DFT results

At the PBEsol level, CoUBa2S6 in Fm-3m, no. 225 (remark: without LO-TO splitting) shows a top optical phonon of 370 cm-1.